At the PBE level, SrRuO3(001) in Pnma (t_film = 11.2 Å) shows a density of electronic states g(E) within roughly 0.2 eV on either side of the Fermi level of 0.406 states/eV per atom and a DOS spin polarization near EF of -49.87 %. According to r2SCAN, the (110) surface of PtNiZn2 in Pmmm (10.7 Å film) has a density of electronic states g(E) within roughly 0.2 eV on either side of the Fermi level of 0.376 states/eV per atom. At the PBEsol level, B11 TiAg(110) in P4/nmm (t_film = 8.1 Å) shows a density of electronic states g(E) within roughly 0.2 eV on either side of the Fermi level of 1.156 states/eV per atom. According to PBE, ordered W0.5Mo0.5N in Pnnm has a density of electronic states g(E) within roughly 0.2 eV on either side of the Fermi level of 0.442 states/eV per atom, a Hill shear modulus of 231.5 GPa and a VRH-averaged elastic modulus E of 573.8 GPa. At the PBE level, ordered Ge0.5SiSn0.5C in P3m1 shows a density of electronic states g(E) within roughly 0.2 eV on either side of the Fermi level of 0.130 states/eV per atom. At the rev-vdW-DF2 level, TiTe2 in R3m (remark: doubtful) shows a density of electronic states g(E) within roughly 0.2 eV on either side of the Fermi level of 0.538 states/eV per atom. According to PBEsol, Au(001) (t_film = 16.3 Å) has a density of electronic states g(E) within roughly 0.2 eV on either side of the Fermi level of 0.267 states/eV per atom. At the BLYP level, ordered Zr0.2Ti0.8N(100) in C2/m (t_film = 13.1 Å) shows a density of electronic states g(E) within roughly 0.2 eV on either side of the Fermi level of 0.377 states/eV per atom.